Simulation summary

We ran DFT-r2SCAN on orthorhombic FeISb in Pmn2_1 and found that its volume is 22 Å³ per atom.
When trigonal AlIn2PbSr2 in P3m1 (uniaxial strain ε = +2.4% along [1-100]) is calculated with DFT (LDA), the volume is 28 Å³ per atom.